Within PBEsol, RbLi2PBr6 (space group R-3) is found to have an atomic volume of 30.5 Å³/atom.
InAl2As2Sb (space group Cm) was studied in r2SCAN+SOC, where its average electron effective mass equals 0.10 m0.
Within PBEsol, Au1 Ba2 Na1 O4 (space group P4/mmm, #123) is found to have a Debye temperature from elastic constants of 333.6 K.
Within r2SCAN, NbAl (space group Fd-3m) (on the lattice of WAl) is found to have a minimum optical phonon frequency ω_min at the Γ point (imaginary modes negative) of 232.5 cm-1, a total EPC strength λ of 0.428 and a 300 K electron mean free path of 6.080 nm.